DFT results

| Crystal | Case | Method | Remark | Defect formation energy at the electrode Fermi level, referenced to O$_{2}$ molecules [eV] | E$_{scav}$ of this O onto an interior N site of the electrode, that N pushed towards or into the interface (negative = favourable) [eV] | Energy change on transferring O from this site to a pre-existing N vacancy in the gate metal (negative if favorable) [eV] | Segregation energy of this site's O to the nearer interface (negative = segregation favored) [eV] |
|---|---|---|---|---|---|---|---|
| oxygen vacancy in TiN(001)/m-HfO$_{2}$(010)/TiN(001) stack with 7.5 extra O atoms per nm² | N = 9.4×10¹³ cm⁻², m-HfO$_{2}$ site coordinated to 3 Hf, 4.4 Å from the electrode's outermost plane at interface 2 | hybrid DFT (HSE06) | one site in one model; far spins add noise; not checked against measurements | 4.67 | 4.09 | -0.08 | 2.40 |